SiHCl3 adsorbed on Ni/Si-terminated NiSi(111) precovered with 1.9 dmap per nm² (1.54 nm² cell, dmap: 1-dimethylamino-2-propoxide) was studied in rev-vdW-DF2 (remark: this method missed its lab check on clean surfaces; the layer has a lower arrangement that the search missed), where its adsorption energy (negative values indicate binding) equals -0.39 eV.

O on C's site next to Ti on Si's site in 4H-SiC [P63mc] (4H polytype, charge -1, Cs symmetry, atom: the defect's O, with 2 Si and 1 Ti as neighbours) was studied in DFT (r2SCAN), where its largest eigenvalue of the on-site force-constant matrix (all other atoms held fixed) equals 34.2 eV/Å², its on-site force constant along the intermediate principal axis (all other atoms fixed) equals 18.7 eV/Å² and its on-site force constant along the softest direction (all other atoms fixed) equals 6.18 eV/Å².